When aqueous-phase [Ru(OH)$_{2}$(H$_{2}$O)$_{4}$] (geometry: distorted octahedral, multiplicity: 1) is calculated with ωB97M-V/SMD//B3LYP-D4 with no outer waters, the partial charge on Ru from IAO population analysis is 0.87 e, the ⟨q$_{IAO}$⟩ of the H₂O ligands is 0.11 e, the mean IAO charge of the hydroxo ligands is -0.65 e and the partial charge on the most positive H atom from intrinsic atomic orbital analysis is 0.432 e.